1. MnNi3 [P6_3/mmc, #194], (0001) facet, film 6.1 angstroms in thickness: AM05 work function φ 4.5 eV
2. In2MgSr3, film, in (110) orientation,, approximately 9 Å thick, with Al on the outermost In sites: HSE06 work function φ 3.1 eV
3. LaSeSrTe [R3m, #160], (11-20) facet, film 11.0 angstroms in thickness: HSE06 work function φ 2.2 eV
4. NbV6Mo2, (001) film, about 9 Å thick (on the ordered crystal's own axes), with Ta for the outermost V: PBEsol work function φ 3.7 eV
5. Nb2VW [Fm-3m], (110) surface, 4.5 Å film: r2SCAN work function φ 4.5 eV
6. Au3Sn4 [C2/m, #12], (100) facet, film 11.3 angstroms in thickness: PBEsol work function φ 4.3 eV
7. C3GeSi3Sn [Amm2, #38], (010) facet, film 10.3 angstroms in thickness: r2SCAN work function φ 4.9 eV
8. CoFe2Ni4 [R3m, #160], (11-20) facet, film 6.2 angstroms in thickness: r2SCAN work function φ 4.2 eV
9. GeIr2LaP [P4/nmm, #129], (100) facet, film 6.2 angstroms in thickness: HSE06 work function φ 4.0 eV
10. Bi2PdSn3Sr3 [P-62m, #189], (10-10) facet, film 7.1 angstroms in thickness: PBEsol (remark: doubtful) work function φ 2.8 eV
11. InGaSeTe, I substituting for Se in a sheet, 1 in 9: r²SCAN+D3(BJ)-ATM (remark: doubtful) work function φ 4.1 eV
12. TiCoNiZn [F-43m], (110) surface, 6.1 Å film: HISS work function φ 4.5 eV
13. As2W [Cmc2_1, #36], (010) facet, film 5.9 angstroms in thickness: rev-vdW-DF2 work function φ 5.1 eV
14. NbTaVW, film, in (110) orientation,, approximately 11 Å thick, with Ti on the outermost Nb sites: HSE12s work function φ 4.8 eV
15. Ba3Cu2Si4 [C2/m, #12], (001) facet, film 8.7 angstroms in thickness: WC work function φ 3.0 eV
16. Pd5Sn [R32, #155], (10-10) facet, film 8.3 angstroms in thickness: r2SCAN work function φ 4.7 eV
17. MoSiTa [Ima2, #46], (010) facet, film 9.0 angstroms in thickness: HSE06 work function φ 3.9 eV
18. GeTiZr [I4/mmm, #139], (001) facet, film 22.3 angstroms in thickness: r2SCAN work function φ 3.2 eV
19. AgMg6Pt5, film, in (001) orientation,, thickness ≈ 14 Å, indexed as {101} in the underlying tetragonal cell: LDA work function φ 4.5 eV
20. Mo3Co3Al2 [R32], (10-10) surface, 8.0 Å film: HSE12s work function φ 4.3 eV
21. Sr2ZnGa2 [C2/m], (010) surface, 9.4 Å film: HSE12 work function φ 3.1 eV
22. BaNi3P2 [C2/m, #12], (100) facet, film 19.8 angstroms in thickness: WC work function φ 2.8 eV
23. IrNb8 [Fmmm, #69], (001) facet, film 13.7 angstroms in thickness: LDA work function φ 4.3 eV
24. AlCu2, film, in (001) orientation,, approximately 11 Å thick, with Sn on the outermost Al sites: PBEsol work function φ 4.5 eV